First-principles data

NiNb2S4Se2 (space group C2/m), sheet, 1 layer by HSE06+D3(BJ) => density of states within about 0.2 eV of the Fermi level 0.141 states/eV per atom
W2GeSi3 (space group P21/m), (100) surface, 9.1 Å film by HSE06 hybrid DFT => density of states within about 0.2 eV of the Fermi level 0.316 states/eV per atom
(010) WMo surface (space group Amm2), 4.4 Å thick layer by AM05 (remark: doubtful) => density of states within about 0.2 eV of the Fermi level 0.901 states/eV per atom
Mg4Ag3 (space group I4/mmm) by MS-PBEl => density of states within about 0.2 eV of the Fermi level 0.266 states/eV per atom
(100) Rh2In2Sn surface (space group P4/mbm), 3.5 Å thick layer by DFT (PBEsol) => density of states within about 0.2 eV of the Fermi level 0.814 states/eV per atom
(0001) TaNb2Co9 surface (space group R-3m), 18.5 Å thick layer by r2SCAN meta-GGA => density of states within about 0.2 eV of the Fermi level 0.488 states/eV per atom, spin polarisation near the Fermi level -53.63 %, largest spin moment on one atom 1.403 μB
TiNb (space group I4/mmm) by r2SCAN+SOC => density of states within about 0.2 eV of the Fermi level 1.687 states/eV per atom
MnNiN2 (space group I-42d), (110) surface, 9.0 Å film by HSE06 hybrid DFT => density of states within about 0.2 eV of the Fermi level 0.420 states/eV per atom
SmNi2Sb2 (space group P4/nmm) by PBEsol+U+SOC (remark: not the ground state) => density of states within about 0.2 eV of the Fermi level 0.741 states/eV per atom, largest spin moment on one atom 5.636 μB, largest orbital moment on one atom, in size 1.804 μB
(110) AgAl3 surface (space group P4/nmm), 10.2 Å thick layer by r2SCAN meta-GGA => density of states within about 0.2 eV of the Fermi level 0.430 states/eV per atom
Y2InN (space group Cmcm) by HSEsol => density of states within about 0.2 eV of the Fermi level 0.591 states/eV per atom
(101) Ti3GaC surface (space group P4/mbm), 11.8 Å thick layer by HISS => density of states within about 0.2 eV of the Fermi level 0.397 states/eV per atom